Computed values

AlZn2Ag9 in P4/mmm, point defect Zn_Ag[0] (site 2 of 4), relative to the pure elements, supercell of 24 atoms by r2SCAN (remark: doubtful) -> energy of formation 0.09 eV
V2O5 in Cc, neutral O vacancy (site 3 of 5), 28-atom cell, V-rich by r2SCAN -> energy of formation -0.37 eV
AlBa2SiP in P-1, point defect P_Al[0], relative to the pure elements, supercell of 30 atoms by PET-MAD-S 1.6 (machine-learned potential) -> energy of formation 0.05 eV
NiTaSi in Pnma, point defect Ni_Ta[0], relative to the pure elements, supercell of 24 atoms by LDA (remark: doubtful: it includes the strain energy of another functional's geometry) -> energy of formation 1.61 eV
SnCd4S5 in I4/mmm, point defect V_S[0] (next to 2 Cd and 4 Sn), relative to the pure elements, supercell of 50 atoms by PET-OMat-S (machine-learned potential) -> energy of formation 1.21 eV
Ga4Ir2Sc in R-3m, point defect Ir_Ga[0] (10-fold site), relative to the pure elements, supercell of 49 atoms by PBEsol (remark: doubtful) -> energy of formation 0.96 eV
MnSr3N3 in Cmcm, point defect N_i[0], relative to the pure elements, supercell of 28 atoms by r2SCAN -> energy of formation 0.40 eV
TaZr5Si4 in P4/m, point defect Si_i[0], relative to the pure elements, supercell of 30 atoms by r2SCAN -> energy of formation 0.60 eV
TaCuAl6 in P4/mmm, neutral O interstitial, 32-atom cell, from the pure elements by HSE06 (remark: doubtful: it includes the strain energy of another functional's geometry) -> energy of formation -3.03 eV
Sr3NbTi2O9 in Cmmm, neutral O vacancy (site 2 of 4), 30-atom cell, from the pure elements by MACE-MPA-0 (machine-learned potential) -> energy of formation 5.81 eV
Mo2Ti3WC6 in C2/m, point defect V_Ti[0] (site 2 of 2), relative to the pure elements, supercell of 36 atoms by PBEsol -> energy of formation 5.58 eV
NbLaBa2O6 in R-3, point defect V_Ba[0], relative to the pure elements, supercell of 30 atoms by r2SCAN -> energy of formation 8.26 eV
ZrTl4Te4 in C2/m, point defect V_Te[0] (next to 4 Tl and 2 Zr), relative to the pure elements, supercell of 27 atoms by HSE06 (remark: doubtful: it includes the strain energy of another functional's geometry) -> energy of formation 2.19 eV
Sr2Pd3AlSi4 in P-4m2, neutral Al interstitial, 30-atom cell, from the pure elements by optB88-vdW (remark: doubtful: it includes the strain energy of another functional's geometry) -> energy of formation 2.26 eV
scheelite-type VYO4, neutral antisite vanadium on the Y sublattice, relative to the pure elements, supercell of 24 atoms by OFR2 (remark: doubtful: it includes the strain energy of another functional's geometry) -> energy of formation 5.65 eV
Au4In2Sb in P21/m, neutral In-on-Sb antisite, 28-atom cell, from the pure elements by SevenNet-l3i5 (machine-learned potential) -> energy of formation -0.24 eV
Zn5HgTe6 in P-4m2, point defect V_Te[0] (site 2 of 3), relative to the pure elements, supercell of 24 atoms by r2SCAN -> energy of formation 3.03 eV
Ga2PdPtCa in P4/nmm, point defect Ga_Ca[0], relative to the pure elements, supercell of 30 atoms by r2SCAN+D3(BJ) -> energy of formation 2.69 eV
Cu4Ta5Ge4 in P-1, point defect Ta_Cu[0], relative to the pure elements, supercell of 26 atoms by r2SCAN -> energy of formation 1.47 eV
In2MnZr6 in P-62m, point defect In_Zr[0] (14-fold site), relative to the pure elements, supercell of 27 atoms by r2SCAN+rVV10 -> energy of formation -0.04 eV
SrYO in P-1, neutral O vacancy (site 1 of 2), 36-atom cell, from the pure elements by LDA (remark: doubtful: it includes the strain energy of another functional's geometry) -> energy of formation 7.20 eV
Y6ZnTe2 in P-62m, neutral Zn-on-Te antisite, 27-atom cell, from the pure elements by HSE06 (remark: doubtful: it includes the strain energy of another functional's geometry) -> energy of formation 2.75 eV
FeMg2BaH8 in P-3m1, point defect O_i[0], relative to the pure elements, supercell of 36 atoms by PBEsol -> energy of formation -3.59 eV
GeSi4C in Imm2, neutral C vacancy, 30-atom cell, from the pure elements by PBEsol -> energy of formation 0.81 eV
Al2Ga6N7P in P3m1, point defect V_Ga[0] (site 4 of 6), relative to the pure elements, supercell of 48 atoms by HSE06 (remark: doubtful: it includes the strain energy of another functional's geometry) -> energy of formation 5.23 eV
Sn4Pt3MnBa2 in P-4m2, point defect V_Sn[0] (site 2 of 3), relative to the pure elements, supercell of 30 atoms by LDA (remark: doubtful: it includes the strain energy of another functional's geometry) -> energy of formation 2.68 eV
Sn3In2S7 in P2_1/m, point defect V_Sn[0] (site 1 of 3), relative to the pure elements, supercell of 48 atoms by optB88-vdW (remark: doubtful: it includes the strain energy of another functional's geometry) -> energy of formation 2.25 eV
AlIn2P2As in Cm, point defect In_Al[0], relative to the pure elements, supercell of 36 atoms by r2SCAN+D3(BJ) (remark: doubtful: it includes the strain energy of another functional's geometry) -> energy of formation 0.62 eV
Sn3PbTe4 in Cmmm, point defect Te_Sn[0] (site 1 of 2), relative to the pure elements, supercell of 32 atoms by PBEsol -> energy of formation 1.56 eV
MgSr2PoO6 in C2/m, point defect Po_Sr[0], relative to the pure elements, supercell of 30 atoms by OFR2 (remark: doubtful: it includes the strain energy of another functional's geometry) -> energy of formation 4.92 eV
La2Ir5B4 in Fmmm, neutral B vacancy, 33-atom cell, from the pure elements by r2SCAN -> energy of formation 1.11 eV
W3TaS2Se6 in Pm, point defect V_Se[0] (site 3 of 6), relative to the pure elements, supercell of 24 atoms by PET-OMat-S (machine-learned potential) (remark: doubtful: it includes the strain energy of another functional's geometry) -> energy of formation 2.85 eV